Q: What does rev-vdW-DF2 give for Pd in place of one Si atom 5.1 Å below the Si-terminated PtSi(011) surface (axes b < a < c)?
A: The signed vertical distance of Pd above the clean slab's top atoms is -5.09 Å, the off-site relaxation distance of palladium is 0.18 Å, the distance from the palladium atom to its nearest silicon neighbor is 2.52 Å, the distance from the palladium atom to its nearest platinum neighbor is 2.66 Å, the Bader charge of the palladium atom is -0.26 e and the maximum host-atom displacement Δr_max is 0.33 Å.